Simulation summary

When the Mo(321) surface reaction cyclo[CH₂CH₂CH₂CHCHCH]* → 1,3-cyclohexadiene* + H* (chd: 1,3-cyclohexadiene) is calculated with rev-vdW-DF2 (remark: this method missed its lab check), the forward activation barrier from the adsorbed reactant is 0.39 eV.